Task: estimate the r²SCAN+rVV10 result for an N atom (in C3H8HfN; bonded to 2 C and Hf) of the adsorbed product of the step O-H* + (O)2Hf(NEtMe)2* → (O)3Hf(NEtMe)* + HNEtMe (earlier: Hf(NEtMe)4 binds at O-H and loses NEtMe as HNEtMe, then the grafted group loses NEtMe as HNEtMe to another O-H) on hydroxylated m-HfO2(001) slab with 7.6 bridge-bonded OH per nm² of surface (coverage = 0.95/nm2) (remark: the product may have lower forms).
Answer: bond length N-C 1.45 Å, bond length N-Hf 2.03 Å and height above the adsorbate-free surface's top heavy atom 2.8 Å